Calculated properties

According to HSE06+D3(BJ), ZrTiGeS$_6$ (P3m1) has a lowest optical phonon at the zone centre (negative if imaginary) of 34.04 cm⁻¹.

According to OFR2, C$_2$SbO$_3$ (C2/m) has a hole mass (harmonic mean over directions) of 0.743 m_e.

According to DFT-PBEsol, 2H-SiC (P6$_3$mc) (+2.4% biaxial strain in the (11-20) plane, other dimensions held) has a lowest optical phonon at the zone centre (negative if imaginary) of 252.8 cm⁻¹, a mean electronic relative permittivity of 7.304 and a long-wavelength refractive index (mean over directions) of 2.703. In experiments on unstrained SiC (2H, P63mc), the electronic permittivity is 6.51 (in the basal plane) and the refractive index is 2.6686 (at 500 nm).

According to hybrid DFT (HSE06), Hf$_4$PtCu (P4/mmm) has a bulk modulus of 135 GPa.

According to DFT (r2SCAN), YSc$_2$In$_2$N$_5$ (Cm) has a shortest distance from Sc to its first shell of neighbours of 2.237 Å and a longest distance from Sc to its first shell of neighbours of 2.359 Å.

According to DFT (r2SCAN), BeCd3SeTe3 (Amm2) has a density of 5.548 g/cm³, a mean distance to the nearest neighbour of 2.565 Å, a lattice constant a of 4.377 Å, a lattice constant b of 8.808 Å, a lattice constant c of 12.54 Å and a mean distance from Cd to its 4 nearest neighbours of 2.763 Å.

At the AM05+SOC level, Mg2Pd3Sb (P-3m1) (-2.4% biaxial strain in the (0001) plane) shows a density of states within about 0.2 eV of the Fermi level of 0.356 states/eV per atom.

According to DFT-PBEsol, MoB$_3$ (C2/m) has a density of states within about 0.2 eV of the Fermi level of 0.309 states/eV per atom, a shear modulus (Hill average) of 184.5 GPa, a Young's modulus (Hill average) of 454.4 GPa, a Poisson's ratio (Hill average) of 0.231, a longitudinal speed of sound in a polycrystal of 9.119 km/s and a transverse speed of sound in a polycrystal of 5.391 km/s.